At the r2SCAN ΔSCF on r2SCAN+rVV10 geometries level, a surface Ir atom (bonded to 9 Ir, and to F of the adsorbate; level with the adsorbate-free surface's top heavy atom; Ir-Ir 2.69 to 2.75 Å, Ir-adsorbate F 1.94 Å) beside the adsorbed product of the step WF6 → WF5* + F* on Ir(111) (clean surface) (surface coverage 0.98 nm⁻²) (remark: its lab check passed, but had no case like this; the product may have lower forms) shows an Ir 4f7/2 BE (vs. E_F, one-point calibration to experiment) of 60.94 eV, an Ir 4f7/2 chemical shift referenced to the substrate's own Ir 4f7/2 line of 0.14 eV, an initial-state contribution to the substrate-referenced iridium 4f7/2 binding-energy shift of 0.14 eV and a screening component of the substrate-referenced iridium 4f7/2 binding-energy shift of 0.00 eV.
At the HSE06 level, N on O's site near the interface of amorphous SiO2 on amorphous InGaZnO4 (6.5 Å into the amorphous InGaZnO4 from interface 1, at a site bonded to 1 Ga + 1 In + 1 Zn) (remark: one site in one model; includes a wider rearrangement of the stack; its depth differs with its charge; this method missed its lab check) shows an effective correlation energy U_eff at charge state +1 of -0.39 eV and an effective correlation energy U_eff at charge state 0 of -0.29 eV.
At the r2SCAN with HSE06 band edges level, Sr on B's site in zinc-blende BP (F-43m) (with the pure elements as reservoirs) (remark: not converged with the cell's size; not checked against measurements) shows a formation energy ΔE_f with the Fermi level at the center of the bandgap of 7.68 eV and a thermodynamically stable charge state at E_F = E_VBM + E_g/2 of 0.00 e.
At the HSE06 on r2SCAN geometries level, an O atom (bonded to 2 In, 1 Ga and 1 Zn; to 1 In, 1 Ga and 1 Zn without the defect; 3.89 Å from the defect) at interstitial H (charge -1; as a hydroxyl; nearest metals Zn at 2.4 Å, Zn at 2.5 Å, Ga at 2.5 Å, In at 2.8 Å and Ga at 3.0 Å) in amorphous 2:1:3 indium-gallium-zinc oxide (remark: such values missed their lab check; a learned potential made the glass; metals trap two of the electrons, and in HSE06 such forms are almost never as stable as charge +1; includes a lasting rearrangement of the glass) shows a ¹⁷O quadrupolar coupling constant C_Q of 2.54 MHz.
At the PBEsol level, the band of the Si-N stretch of NH2 bonded to Si (mixed with the motion of the slab's own bonds; the higher in wavenumber of 2 such; 2 modes per cell) at the reacting site before the step N-H* + N-Hf(NH2)3* → (N)2Hf(NH2)2* + NH3 (earlier: HfCl4 binds at N-H and loses Cl as HCl, then NH3 replaces the grafted group's Cl with NH2, releasing HCl (three times)) on β-Si3N4(0001) with 6.0 NH2 and 6.0 NH per nm² (1.5 nm² cell) shows an avg. bond length (stretching bonds) of 1.732 Å.
At the r2SCAN-D4/SMD//B3LYP-D4 level, the aqueous oxidation of the Ge-H bond of Ge(GeH3)3-H (a cluster model of germanium) by H2O2 with F⁻ (one-step oxidation by 1 molar preassociated etchant with 3 added explicit waters) (remark: this method missed its lab check; B3LYP-D4 and ωB97M-V disagree, so the saddle may be misplaced; ωB97M-V's barriers for Ge and SiGe are far above those from measured etch rates) shows an effective activation Gibbs energy at 25 °C (maximum rise above the lowest preceding minimum, reactants included) of 87.6 kJ/mol and a base-10 logarithm of the per-bond Eyring rate in s⁻¹ at 25 °C and a pre-associated etchant concentration of 1 mol L⁻¹ of -2.6.
According to r2SCAN+rVV10, a capacitor stack at 0 V (film: wurtzite ZnO (0001), both electrodes: Hf (0001)) (8 cation planes thick, hcp Hf strained to fit the film, single domain, at the interface that the polarization points away from) (remark: not checked against measurements; an interface reacted) has a number of contacts per unit area between film O and electrode Hf atoms of 33.3 per nm², a shortest contact distance between film O and electrode Hf atoms of 2.04 Å and a mean contact distance between the film's oxygen and the electrode's hafnium atoms of 2.05 Å.
At the HSE06 on r2SCAN geometries level, an O atom (bonded to 4 Zn at 1.93 to 2.05 Å) in amorphous 1:1:4 indium-gallium-zinc oxide (no defects, quench #6) (remark: such values missed their lab check; a learned potential made the glass) shows a ¹⁷O quadrupolar coupling constant C_Q of 3.78 MHz.
According to HSE06 on r2SCAN geometries, an added Be atom in a-SiN:H (H content 20 at.%) (q = +2, midgap Fermi level, mean over the most stable site in each supercell) (remark: not checked against measurements; the glass is a bond-switching model) has an incorporation energy relative to an isolated Be atom of -3.31 eV.
According to PBEsol on r2SCAN geometries, one impact of a neutral 5 eV F atom on (100) surface of silicon, initially bare with p(2×2) buckled dimers, after addition of 13.5 fluorine atoms per square nanometer (normal incidence (θ = 0°), target point 0.1 Å from the highest Si atom, passing 1.30 Å from F 0.8 Å above the top and 1.50 Å from F 0.6 Å above the top, slab held at 0 K, at F_max on the projectile) (remark: not checked against measurements; one trajectory, not a mean) has a potential energy with respect to the substrate at rest and the projectile at infinite separation of 0.12 eV.
At the DLPNO-CCSD(T)/CBS//B3LYP-D4 plus ωB97M-V/SMD solvation level, the oxidative reaction of CH3C(O)OOH with the Si–H bond of Si(SiH3)3–H (a molecular model of silicon) in aqueous medium (3 additional explicit water molecules, 1 M etchant, single-step oxidation) (remark: this method missed its lab check; the change with temperature is unreliable; another saddle is lower in this method) shows a log10 k (Eyring, per bond, k in s⁻¹, 80 °C, 1 M etchant) of -9.5.
According to LAK on r2SCAN geometries, an H atom (neighbours In at 1.84 Å (which has 4 O), In at 2.05 Å (5 O), Ga at 2.19 Å (3 O); nearest O at 2.64 and 2.72 Å) at an O vacancy holding one H (charge 0; as H on metal; the missing O was bonded to 2 In and 2 Ga; nearest metals Ga at 1.8 Å, In at 2.0 Å, In at 2.3 Å, Ga at 2.5 Å and Ga at 3.7 Å) in amorphous In-Ga oxide (In:Ga = 1:2) (remark: not checked against measurements; a learned potential made the glass; it may ionize in a larger cell; this form is never the stable one in HSE06) has an isotropic ¹H HFCC of 66.1 MHz, a smallest-magnitude eigenvalue of the ¹H hyperfine matrix of 57.6 MHz, an intermediate-magnitude principal value of the ¹H hyperfine tensor of 58.9 MHz and a ¹H HFCC (largest-magnitude principal component) of 81.6 MHz.